{"formula": "NaBiTi2O6 (NBT)", "sg": "P4mm, #99", "xc": "MACE-MPA-0 (machine-learned potential)", "relative energy vs. the C2/c polymorph [meV atom⁻¹]": -0.560}
{"formula": "AsS (arsenic(II) sulfide)", "sg": "Fm-3m, #225", "xc": "HSE06+D3(BJ)", "remark": "doubtful: it includes the strain energy of another functional's geometry", "relative energy vs. the C2/c polymorph [meV atom⁻¹]": 419.7}
{"formula": "AgSbS2 (silver antimony disulfide)", "sg": "I4_1/amd, #141", "xc": "PET-OMat-S (machine-learned potential)", "relative energy vs. the C2/c polymorph [meV atom⁻¹]": 75.11}
{"formula": "Sb2O5 (diantimony pentoxide)", "sg": "Cmmm, #65", "xc": "LAK", "remark": "doubtful: it includes the strain energy of another functional's geometry", "relative energy vs. the C2/c polymorph [meV atom⁻¹]": 77.11}